Calculated properties

Calculations on the reaction Si-O + HF → Si-F + H-O of one molecule with one Si-O bond in amorphous Si2N2O (at one 1.62 Å bond picked for a low transition state, with the attacked Si bonded to 2 O and 2 N, and the leaving O to 2 Si at an angle of 94° to the bond) with r2SCAN+rVV10 (remark: this method missed its lab check on reaction energies; a learned potential made the glass; other bonds change too; the molecule splits at another bond first; the attacked bond doesn't fully break) yield an overall reaction energy from the free gas molecule and guest-free glass to the product (negative if downhill) of -0.94 eV.

Calculations on the elementary step cyclo[CH₂CH₂CH₂CH₂CH₂CH]* ⟶ cyclo[CH₂CH₂CH₂CH₂CHCH]* + H* on the Si-terminated (111) facet of TiSi₂ in the C54 structure with r2SCAN+rVV10//rev-vdW-DF2 (remark: not checked against measurements) yield a reaction energy E_rxn, non-interacting separate adsorbates of 0.43 eV.

With rev-vdW-DF2, we obtain for Mo(NH)F₅* → MoF₅* + NH* on the Mo/N-terminated β-Mo₂N(001) surface (remark: this method puts whole depositions too far uphill) a reaction energy E_rxn, non-interacting separate adsorbates of -1.99 eV.

With r2SCAN+rVV10//rev-vdW-DF2, we obtain for the Ti(NH)I₃ + H → Ti(NH)I₂ + HI reaction with all species adsorbed on N/Ti-terminated TiN(100) (remark: this method puts whole depositions too far uphill) a reaction energy E_rxn, non-interacting separate adsorbates of 1.93 eV.

Calculations on the reaction O-H* + O-AlMeCl* → (O)2AlCl* + CH4 (later ligand exchange; following O-H* + AlMe2Cl → O-AlMeCl* + CH4; the grafted Al is bonded to one O and one OH of the surface) on amorphous InGaZnO4 with 6.9 OH per nm² (1.16 nm² cell) with ωB97M-V//r2SCAN+rVV10 (remark: not checked against measurements; one patch of a glass that a learned potential made) yield a ΔE_rxn (separated products) of 0.56 eV, a reaction energy including product desorption, at the best site found of 0.11 eV, a reaction energy to the adsorbed products, before desorption of 0.37 eV and an energy needed to release the adsorbed product into the gas phase of 0.19 eV.

Calculations on SiH₂F(ads) → SiH₂(ads) + F(ads) on the Ir(111) surface with rev-vdW-DF2 (remark: not checked against measurements) yield a reaction energy E_rxn, non-interacting separate adsorbates of 0.89 eV.

Calculations on the reaction Al(acac)(CH3)2* → Al(acac)(CH3)* + CH3* on Co(0001) (acac: acetylacetonate) with RPBE//rev-vdW-DF2 (remark: this method puts whole depositions too far uphill) yield a reaction energy E_rxn, non-interacting separate adsorbates of -0.49 eV.

Calculations on the reaction Si2H5* → SiH2* + SiH3* (decomposition of an adsorbed fragment; the group's SiH3 moves to a surface Si atom that is three or more bonds from its site, and its Si atom bonds to a surface Si atom that is bonded to its site) at neighbouring atoms of two dimers in one row (Si-Si2H5 and Si-H) on clean Si(001)-(2×1) apart from the reaction site (A = 2.36 nm² per surface cell) with rev-vdW-DF2//r2SCAN+rVV10 (remark: not checked against measurements; a bare dimer is flat rather than buckled in some state; its electronic state is in doubt) yield a reaction energy to the product at the most stable site found of -0.81 eV.